gas-phase reaction Cu(dmamp)2 → Cu(dmamp) + dmamp, dmamp: 1-dimethylamino-2-methyl-2-propoxo by PBE0-D3(BJ) => Cu-O bond distance to the departing ligand in the reactant complex 1.861 Å, Cu-N bond distance to the departing ligand in the reactant complex 2.065 Å, overall Wiberg-Mayer bond order between the leaving ligand and the rest of the complex 0.65, total Bader charge of the departing ligand in the reactant complex -0.55 e, D_e (frozen fragment geometries) 422 kJ/mol
gas-phase reaction Cu(hfac)2(OH2) → Cu(hfac)2 + H2O, hfac: hexafluoroacetylacetonato by PBE0-D3(BJ) => Cu-O bond distance to the departing ligand in the reactant complex 2.363 Å, overall Wiberg-Mayer bond order between the leaving ligand and the rest of the complex 0.08, relaxed force constant of the cleaved bond, before cleavage 24 N/m, total Bader charge of the departing ligand in the reactant complex 0.03 e, D_e (frozen fragment geometries) 42 kJ/mol